Sr4V4O11 in Pm
functional: r2SCAN+U and HSE06
elastic stiffness C11: 236 GPa
elastic stiffness C12: 102 GPa
elastic stiffness C13: 73.7 GPa
elastic stiffness C22: 285 GPa
elastic stiffness C23: 98.2 GPa
elastic stiffness C33: 239 GPa

YBO$_{2}$Se in #36
functional: DFT-r2SCAN
elastic stiffness C11: 128 GPa
elastic stiffness C12: 24.3 GPa
elastic stiffness C13: 23.2 GPa
elastic stiffness C22: 73.1 GPa
elastic stiffness C23: 31.1 GPa
elastic stiffness C33: 190 GPa

austinite CaZn(AsO$_{4}$)(OH)
functional: DFT-r2SCAN
elastic stiffness C11: 177 GPa
elastic stiffness C12: 56.7 GPa
elastic stiffness C13: 66.2 GPa
elastic stiffness C22: 141 GPa
elastic stiffness C23: 60.0 GPa
elastic stiffness C33: 191 GPa

Ga$_{2}$Se$_{2}$S in #9
functional: DFT-r2SCAN
elastic stiffness C46: -0.6 GPa